MnIr3Ga2 (Immm); r²SCAN; theoretical bandgap energy 0.0 eV
TaWSi3P (Amm2); r²SCAN; crystallographic density D_x 9.62 g/cm3; energy relative to competing phases 171 meV atom⁻¹; cohesive energy of the solid 5.88 eV per atom; total density of states (TDOS) at E_F 0.30 per eV per atom
Ni7Pt24Pb (Pm-3m); r²SCAN (remark: the magnetic order is undecided); maximum local magnetic moment 1.21 μ_B; μ_0M 0.12 T; magnitude of the spin polarisation of the Fermi-level density of states 6 %; magnetic energy difference ΔE = E_other − E_FM (lowest-energy other order) -2 meV per magnetic atom
B2SeS (R3m); HSE; theoretical minimum direct band gap 4.31 eV; crystallographic density D_x 3.22 g/cm3
Fe2Al2Ge (110) (C2/m); r²SCAN; specific surface energy 1.5 J m-2
Na3Nb4O8 (P-6m2); r²SCAN; G 54 GPa; tensile modulus 137 GPa
FeCoGe2 (P21); r²SCAN; incompressibility 143 GPa
BeIn2S4 (101) (I-4); r²SCAN (remark: may be polar); specific surface energy 0.5 J m-2
BaCaLuHO3 (Pnma); r²SCAN; incompressibility 91 GPa
LiCaTeI (P-3m1); HSE; theoretical minimum direct band gap 4.31 eV
Ta2MnCo3 (R-3m); r²SCAN (remark: the magnetic order is undecided); net magnetic moment μ 0.6 μB per atom
Sc2Hf3C2N3 (I4/mmm); r²SCAN; G 191 GPa; tensile modulus 452 GPa
Ti5PbC4 (P63/mmc); r²SCAN; G 133 GPa; tensile modulus 322 GPa
LuCuO3 (Pnma); r2SCAN+U+rVV10; net magnetic moment μ 0.0 μB per atom
α-NbPd3 (112); r²SCAN; work function 4.8 eV
In7GaGe7O24(CO4) (P1); r²SCAN; mean atomic volume 12 Å³/atom